Calculated properties

α-Ga2O3:Nb (R-3c) with 1.56% of Ga replaced by Nb (6.5 × 10^20 cm^-3), non-SOC calculation, ordered array of neutral impurities, host at its undoped r2SCAN lattice constants by LAK on r2SCAN geometries (remark: not checked against measurements; dopant states pin the Fermi level, so the carrier count is an estimate) -> percentage contribution of niobium to the conduction band minimum (CBM) 0.2 %, conduction band edge spin splitting (minority minus majority) 0.010 eV